Calculated properties

Formula & Space group & System & Functional & Remark & Result \\
\hline
amorphous 1:3:6 indium-gallium-zinc oxide & - & Zn atom (bonded to 4 O; 3.43 Å from the defect) at an O vacancy holding one H (charge +1; as H on metal; the missing O was bonded to 1 Ga and 3 Zn; nearest metals Zn at 1.8 Å, Zn at 1.9 Å, Zn at 2.3 Å, Ga at 2.8 Å and Zn at 3.3 Å) & HSE06 on r²SCAN geometries & such values missed their lab check; a learned potential made the glass & ⁶⁷Zn quadrupolar coupling constant C_Q 48.2 MHz \\
indium gallium zinc oxide & R3m, #160 & Na-for-Zn substitution (NaZn), using elemental reference phases for the atomic chemical potentials & r²SCAN with HSE06 band edges & not checked against measurements & formation energy (E$_F$ = E$_g$/2) 1.59 eV; stable charge state q at midgap E$_F$ -1 e \\
bare tungsten(110) & - & reaction HfCl4 → HfCl3* + Cl* at a full inhibitor layer of butyltrihydroxysilane (bound by Si(nBu)(OH)3 → SiC4H11O3* + ½ H2; 5.4 per nm²), cell footprint 1.48 nm², gas pressure set to 10 Pa & transition-state theory on r²SCAN+rVV10 & not checked against measurements; from a constrained structure, not a true saddle; the inhibitors move aside, over an unknown barrier; the top may be a constrained point on the way into the layer; with estimated vibrations & log10 of the first-order pre-exponential factor for reaction of the adsorbed species in s⁻¹ at 250 °C 11.3; log10[k(250 °C)/s⁻¹] for the adsorbed precursor state reacting -20.9 \\
NH$_3$(ads) → NH$_2$(ads) + H(ads) on Ru(0001) at a CH precoverage of 9.8 nm⁻² & - & slab cell with a surface area of 1.02 nm² & harmonic transition-state theory on r²SCAN+rVV10//rev-vdW-DF2 & the same calculation in rev-vdW-DF2 missed its lab check on clean surfaces' barriers; the barrier may be too high, as the path starts above the reactants' lowest state & log10(k$_1$/s⁻¹), forward step, T = 200 °C 0.7; log10(k$_1$/s⁻¹), forward step, T = 300 °C 2.8; log10(k$_1$/s⁻¹), forward step, T = 400 °C 4.2; common logarithm of the rate constant of the back reaction in s⁻¹ per site, at 300 °C and unit coverages 1.3 \\
bond scission in CH$_3$OH* to give CH$_3$* and OH* on Rh(111) with a pre-existing CO adlayer of density 6.0 nm⁻² & - & slab cell with a surface area of 1.01 nm² & harmonic transition-state theory on r²SCAN+rVV10//rev-vdW-DF2 & the same calculation in rev-vdW-DF2 missed its lab check on clean surfaces' barriers; the slab's lower magnetic state isn't used & log10(k$_1$/s⁻¹), forward step, T = 200 °C -4.3; log10(k$_1$/s⁻¹), forward step, T = 300 °C -1.4; log10(k$_1$/s⁻¹), forward step, T = 400 °C 0.7; common logarithm of the rate constant of the back reaction in s⁻¹ per site, at 300 °C and unit coverages -2.1; log10 of the reactive sticking coefficient at 300 °C, neglecting site blocking by the layer -7.4 \\
gas-phase dissociative ionization e⁻ + Ge(OEt)4 → Ge(OEt)3 + OEt⁺ (rearranged) + 2 e⁻ & - & - & PBE0-D3(BJ)//ωB97X-D3(BJ) & not checked against measurements & thermochemical onset at 0 K 10.06 eV \\
an extra Mg atom in silicon-rich hydrogenated amorphous silicon nitride (SiN:H) with 13% H & - & Fermi level at mid-gap & HSE06 on r²SCAN geometries & not checked against measurements; the glass is a bond-switching model; no lower charge was tried & charge state with the lowest formation energy 0.00 e \\
aqueous cleavage of the Ge-Ge bond of GeH2(GeH3)-GeH3 (a cluster model of germanium) by water (helped by ethylenediamine) & - & direct mechanism with no adduct intermediate, 3 additional explicit waters, etchant concentration 1 mol/L & LC-ωPBE-D3(BJ)/SMD//B3LYP-D4 & this method missed its lab check & Gibbs energy change ΔG for forming the prereaction complex from the separated reactants at 25 °C 19.9 kJ mol⁻¹; Gibbs free energy change from the separated reactants to the bond-cleaved intermediate bearing a new group on the central atom at 25 °C 112.9 kJ mol⁻¹; G(TS2) − G(separated reactants) for H transfer at 25 °C 130.3 kJ mol⁻¹; G$_{rel}$ of the product complex (25 °C, reference: infinitely separated reactants) 41.1 kJ mol⁻¹ \\
amorphous 4:1:1 indium-gallium-zinc oxide & - & Zn atom (bonded to 4 O; 2.87 Å from the defect) at an O vacancy holding two H (charge 0; as two H on metals; the missing O was bonded to 3 In and 1 Zn; nearest metals In at 2.1 Å, In at 2.1 Å, In at 2.1 Å, In at 3.3 Å and In at 3.8 Å) & LAK on r²SCAN geometries & such values missed their lab check; a learned potential made the glass; includes a lasting rearrangement of the glass & ⁶⁷Zn quadrupolar coupling constant C_Q -24.1 MHz \\
Hf$_{0.5}$Zr$_{0.5}$O$_2$:La (Pca2₁, 6.25% cation-site substitution, 1.56% of O sites vacant for charge balance) & - & (001) film, -3% biaxial strain, Hf$_{15}$Zr$_{15}$La$_2$O$_{63}$ SQS cell, homogeneous polarization switching via the tetragonal phase & DFT (PBEsol) & the same calculation in r2SCAN+rVV10 missed its lab check; the tetragonal structure is distorted; real films switch at far lower fields & homogeneous-switching coercive field from the path's steepest slope, forward 19.2 MV/cm; backward intrinsic coercive field (maximum-slope estimate from the switching path) 13.3 MV/cm \\
the gas-phase ion-pair formation e⁻ + SiCl(NH2)3 → Si(NH2)3⁺ + Cl⁻ + e⁻ & - & - & CCSD(T)//ωB97X-D3(BJ) & not checked against measurements & thermochemical onset at 0 K 6.95 eV \\
Si$_{0.5}$Ge$_{0.5}$(100)-(2×1):H (one H bonded to each dimer atom) & - & band of the symmetric Hf-N stretch of N bonded to two C and Hf (mixed with the rock of CH3 bonded to N; one mode per cell) at the reacting site after the step Si-H* + Hf(NMe2)4 → Si-Hf(NMe2)3* + HNMe2, 1.2 nm² per periodic cell & rev-vdW-DF2 & one random arrangement of the alloy; the product may have lower forms & ⟨d⟩ of the stretching bonds 2.020 Å \\
the reaction CCCCC* → CCC* + C2* on Si-terminated Mo3Si(110) & - & - & harmonic transition-state theory on r²SCAN+rVV10//rev-vdW-DF2 & the same calculation in rev-vdW-DF2 missed its lab check on barriers; the barrier may be far too high, as the path may not begin at the reactant's lowest pose & log10(k$_1$/s⁻¹), forward step, T = 200 °C -3.1; log10(k$_1$/s⁻¹), forward step, T = 300 °C -0.2; log10(k$_1$/s⁻¹), forward step, T = 400 °C 1.8; common logarithm of the rate constant of the back reaction in s⁻¹ per site, at 300 °C and unit coverages 4.3 \\
clean TiN (100) facet & - & reaction [C2H5O]* + Hf(NMe2)4 → NMe2* + [C2H5O]Hf(NMe2)3 (Hf(NMe2)4 = tetrakis(dimethylamido)hafnium) at a full inhibitor layer of ethanol (bound by EtOH → C2H5O* + ½ H2; 6.7 per nm²), cell footprint 1.78 nm², gas pressure set to 10 Pa & transition-state theory on r²SCAN+rVV10 & not checked against measurements; from a constrained structure, not a true saddle; with estimated vibrations & Arrhenius activation energy at 250 °C, relative to the adsorbed state 3.73 eV; log10 of the first-order pre-exponential factor for reaction of the adsorbed species in s⁻¹ at 250 °C 7.8; log10[k(250 °C)/s⁻¹] for the adsorbed precursor state reacting -28.1; log10 of the reaction probability per impingement at T = 250 °C -42.9 \\
gaseous GeF2⁻ & - & doublet, anion of: difluorogermylene & ωB97X-D3(BJ) & - & germanium–fluorine distance (centre to ligand) 1.837 Å; F–Ge–F angle 95 degrees \\
an O vacancy in amorphous In-Ga-Zn oxide (In:Ga:Zn = 1:1:2) & - & mean over O sites bonded to 3 In + 1 Zn & r2SCAN meta-GGA & a learned potential made the glass; not checked against measurements & energy offset from the mean O site, q = +2 -0.16 eV \\
dissociative electron ionisation of an isolated MoBr(CO)2 molecule into Mo(CO)2⁺, atomic bromine and 2 outgoing electrons & - & - & ωB97M-V//ωB97X-D3(BJ) & not checked against measurements; a ground state's spin is unsure & thermochemical onset at 0 K 10.43 eV \\
gas-phase reaction ZrI2 → ZrI + I & - & - & PBE0-D3(BJ) & not checked against measurements; a ground state's spin is unsure; spin-orbit coupling is treated only roughly & bond strength as the dissociation enthalpy at T = 298 K 367.2 kJ mol⁻¹; ΔS$_{rxn}$ at 298 K and 1 bar 108 J/(mol K) \\
nitrogen vacancy near the Si$_3$N$_4$/Si(001) interface & - & 2.1 Å into the amorphous Si3N4 from interface 1, total charge +2, reaction: H in the N vacancy → the vacancy + H on a nearby anion & HISS & one path at one site in one model; more than one step, with one saddle converged; the products have a lower arrangement; not checked against measurements & E$_{TS}$ − E$_{FS}$ 1.02 eV \\
the 180° domain wall on (11-20) in wurtzite CuI & - & the armchair inversion boundary, at -3% biaxial strain across the polar axis & r²SCAN+rVV10 & not checked against measurements; small changes of the gap are unreliable & calculated bandgap (of a single domain, on the supercell's k-mesh) 1.72 eV; calculated bandgap (with the walls, on the supercell's k-mesh) 1.66 eV; valence-band offset relative to a single domain -0.05 eV; conduction band offset relative to a single domain -0.11 eV \\
pseudomorphic rhodium on molybdenum (100) & - & - & rev-vdW-DF2 & the same calculation in r2SCAN+rVV10 missed its lab check on wetting; a stack has a lower form in a 2×2 cell & formation energy per atom of monolayer 2 relative to the unstrained bulk metal 0.39 eV; formation energy per atom of monolayer 3 relative to the unstrained bulk metal 0.32 eV \\
Sn_3 cluster on the clean Ta-terminated θ-TaN(0001) surface & - & most stable configuration found, no reaction with the surface & r²SCAN+rVV10 & this method missed its lab check; the program warned about an electronic state; the slab's magnetism may be an artefact; a cluster changed between flat and heaped in this method & per-atom dissociation energy of the supported cluster into isolated adatoms 0.18 eV; binding energy of one atom to the rest of the adsorbed cluster, relative to an isolated adatom (positive if bound) 0.24 eV; average binding energy per atom of the supported cluster, free-atom reference (positive = bound) 4.92 eV \\
iridium oxide & P4$_2$/mnm, #136 & vacancy-mediated W diffusion, substitutional on the Ir site, paired with V_Ir & RPBE on r²SCAN geometries & not checked against measurements & impurity–vacancy binding energy (positive if attractive) 1.94 eV \\
zinc oxide & - & defect pair of a N-for-O substitution and a Zn vacancy (NO–VZn), charge 0, spin 1/2, about C1 symmetry, nucleus: Zn with 3 O at 1.96 to 1.99 Å and 1 N at 1.99 Å, 1.99 Å from the atom with the most spin & r²SCAN on HSE06 geometries & this charge is never the stable one & site spin magnetisation (Voronoi-cell integration) 0.012 electrons \\